alpha-quartz GeO2, substitutional nitrogen on the oxygen site adjacent to substitutional nitrogen on the oxygen site, charge +1, spin 1/2, about C1 symmetry, nucleus: Ge with 3 O at 1.72 to 1.74 Å and 1 N at 1.95 Å, 1.95 Å from the atom with the most spin / DD-PBE0 on HSE06 geometries / nuclear quadrupole coupling constant CQ of ⁷³Ge -48.3 MHz / spin-up minus spin-down electron count in the atom's Voronoi cell -0.001 electrons